First-principles data

compound  space group  method  result
orthorhombic Ca6Au5As  No. 71  DFT-r2SCAN  wavelength at the reflectance minimum 440 nm; reflectance at the dip 44 %
orthorhombic RaMgF4  No. 36  r2SCAN shifted to the HSE06 gap  energy at which direct absorption first reaches 1 per micrometre 8.92 eV; computed excess of the optical onset over the energy gap 0.09 eV; energy at which direct absorption first reaches 10 per micrometre 9.72 eV; α_direct at λ = 589 nm 0.00 per μm; limiting efficiency of a 0.5-micrometre-thick solar cell based on the direct absorption spectrum 0.0 %